{"formula": "gas-phase proton-transfer reaction TiCl4 + CH3SH → Ti(CH3S)Cl3 + HCl", "xc": "ωB97X-D3(BJ)", "entropy of activation at 298 K and 1 bar (singlet pathway, from separated reactants) [J/(mol K)]": -147.8, "zero-point energy correction to the activation enthalpy from separated reactants (singlet pathway) [kJ/mol]": -5.7}
{"formula": "gas-phase protolysis Ni(CH2CHCH2)Cp + CH3C(O)OH → Ni(CH3C(O)O)Cp + CH3CHCH2", "xc": "ωB97X-D3(BJ)", "entropy of activation at 298 K and 1 bar relative to the separated reactants on the triplet path [J/(mol K)]": -151.7, "zero-point vibrational energy (ZPVE) contribution to the enthalpy of activation from the isolated reactants on the triplet surface [kJ/mol]": -12.4}
{"formula": "oxidative addition reaction IrCl3 + H2O → IrH(OH)Cl3 in the gas phase", "xc": "ωB97X-D3(BJ)", "entropy of activation at 298 K and 1 bar relative to the separated reactants on the triplet path [J/(mol K)]": -150.5, "zero-point vibrational energy (ZPVE) contribution to the enthalpy of activation from the isolated reactants on the triplet surface [kJ/mol]": -2.0}
{"formula": "gas-phase abstraction from SiCl(CH3)3 by CF3 to form SiCl(CH2)(CH3)2 and CHF3", "xc": "ωB97X-D3(BJ)", "ΔS‡(298 K, 1 bar) relative to separated reactants on the doublet surface [J/(mol K)]": -143.7, "ZPE(TS) − ΣZPE(isolated reactants) for the doublet path [kJ/mol]": -11.1}